DFT results

We ran HSE06-D3//r2SCAN+rVV10 on CH<sub>4</sub> on fully dehydroxylated α-quartz SiO<sub>2</sub>(0001), closed by siloxane bridges (molecular adsorption, coverage 0.70 nm⁻²) (remark: not checked against measurements) and found that its energy of adsorption, negative when adsorption is favorable is -0.15 eV. When H<sub>2</sub>S(ads) on bare monoclinic-phase HfO<sub>2</sub>(-111) (molecular adsorption, coverage 0.76 nm⁻²) is calculated with rev-vdW-DF2//r2SCAN+rVV10 (remark: not checked against measurements; at best metastable, as a reacted form is lower in r2SCAN+rVV10), the energy of adsorption, negative when adsorption is favorable is -0.80 eV. We ran RPA@PBEsol//r2SCAN+rVV10 on HCl adsorbed on F-terminated Si(111), with one F on each top Si atom (molecular adsorption, coverage 0.87 nm⁻²) (remark: not checked against measurements; an idealized termination) and found that its energy of adsorption, negative when adsorption is favorable is -0.07 eV. We ran r2SCAN+rVV10 on F<sub>2</sub> adsorbed on an amorphous Al<sub>2</sub>O<sub>3</sub> surface carrying 7.2 F per nm² (molecular adsorption, coverage 0.90 nm⁻²) (remark: not checked against measurements; one small patch, and a learned potential made the glass; the surface is metastable, as it has a lower form; at best metastable, as a reacted form is lower in r2SCAN+rVV10) and found that its energy of adsorption, negative when adsorption is favorable is -0.36 eV.